Computed values

Compound  Symmetry  Case  Functional  Remark  Result
gas-phase dissociative electron attachment e⁻ + SiCl3(NMe2) → SiCl2(NMe2)⁻ + Cl  -  -  PBE0-D3(BJ)//ωB97X-D3(BJ)  not checked against measurements  thermochemical threshold energy at 0 K 2.47 eV
W impurity at the Σ9 (221)[1-10] symmetric tilt grain boundary in face-centered cubic Rh  -  0.87 nm² per solute atom  DFT-PBEsol  the same calculation in r2SCAN missed its lab check  segregation energy from a substitutional site in bulk Rh (negative if bound) (most stable site) -0.17 eV
amorphous HfO2 between Pt(111) electrodes  -  O atom (bonded to 3 Hf at 2.09 to 2.19 Å and 1 Pt at 2.14 Å; 1.9 Å into the amorphous HfO2 from the electrode's outer plane) in a stack  r2SCAN ΔSCF  atoms' shifts narrowly missed their lab check; one small model of the interface; the stack has a lower, rebuilt form; the oxide's binding energies are probably too high  core-level O 1s binding energy (from the Fermi level, calibrated to one measured line) 529.73 eV
SiGe:Sb (F-43m, [Sb] = 1.5×10²¹ cm⁻³, 6.25% of the Si sublattice)  -  ordered alloy, periodically repeated neutral dopants, lattice constants fixed at the undoped r2SCAN values, no SOC  LAK on r2SCAN geometries  not checked against measurements  shift of the valence band edge on doping (aligned at the host's cores) -0.072 eV; spectral weight kept by the valence band edge 98 %; share of the valence band edge on Sb 5.7 %; shift of the conduction band edge on doping (aligned at the host's cores) -0.108 eV; spectral weight kept by the conduction band edge 97 %; share of the conduction band edge on Sb 8.7 %
Si_C near the 4H-SiC(11-20)/SiO2 interface  -  0.3 Å into the 4H-SiC from interface 2, at a site bonded to 1 O + 3 Si, Fermi level at the VBM of 4H-SiC, against Si and graphite  DFT-r2SCAN  one site in one model; includes a wider rearrangement of the stack; not checked against measurements  formation energy (charge -2) 7.09 eV
amorphous InGaZnO4 (cooled at 3 K/ps)  -  O atom (bonded to 2 In and 1 Ga; to 2 In and 2 Ga without the defect; 3.31 Å from the defect) at an O vacancy (charge +2; the missing O was bonded to 1 In, 1 Ga and 2 Zn; nearest metals Zn at 1.8 Å, Zn at 1.8 Å, Ga at 2.7 Å, In at 3.0 Å and Zn at 3.0 Å)  LAK on r2SCAN geometries  such values missed their lab check; a learned potential made the glass; includes a lasting rearrangement of the glass  quadrupole coupling C_Q of ¹⁷O 2.58 MHz
3-layer WS2 with AbA BaB AbA stacking  -  stacking order: bottom → top, anions: uppercase  r2SCAN+rVV10  -  spacing between the facing atomic planes of layers 1 and 2 (from the bottom) 3.132 Å; spacing between the facing atomic planes of layers 2 and 3 (from the bottom) 3.132 Å
the gas-phase reaction GaEt → Ga + Et  -  -  ωB97M-V//PBE0-D3(BJ)  not checked against measurements  bond dissociation enthalpy at 298 K 234.1 kJ/mol; Gibbs energy of reaction at 298 K and 1 bar 197 kJ/mol; Gibbs energy of reaction at 500 K and 1 bar 171 kJ/mol; Gibbs energy of reaction at 700 K and 1 bar 145 kJ/mol
gas-phase dissociative ionization e⁻ + RuCp(allyl)(CO) → RuCp(allyl)⁺ + CO + 2 e⁻  -  -  r2SCAN-D4//ωB97X-D3(BJ)  not checked against measurements  thermochemical threshold energy at 0 K 8.97 eV
PbTe (lead monotelluride)  Fm-3m  decohesion between adjacent (100) planes, interlayer spacing 3.27 Å at the cut, mixed Pb/Te termination on both faces  DFT-r2SCAN  -  traction (at a rigid opening of 1.4 Å) 1.82 GPa; traction (at a rigid opening of 1.9 Å) 0.97 GPa; traction (at a rigid opening of 2.6 Å) 0.36 GPa; traction (at a rigid opening of 3.6 Å) 0.09 GPa
gaseous GaBr3(py)  -  name: tribromo(pyridine)gallium  binary-encounter-Bethe (BEB) theory on Hartree-Fock orbitals with an ωB97M-V threshold  not checked against measurements  electron-impact ionization rate coefficient (Maxwellian electrons, kT = 2 eV) 7.4e-16 m³/s; electron-impact ionization rate coefficient (Maxwellian electrons, kT = 3 eV) 6.1e-15 m³/s; electron-impact ionization rate coefficient (Maxwellian electrons, kT = 5 eV) 3.8e-14 m³/s; electron-impact ionization rate coefficient (Maxwellian electrons, kT = 10 eV) 1.9e-13 m³/s
gas-phase dissociative electron attachment e⁻ + MoCl4(NEt2) → MoCl4⁻ + NEt2  -  -  B2GP-PLYP-D3(BJ)//ωB97X-D3(BJ)  not checked against measurements  thermochemical threshold energy at 0 K -0.48 eV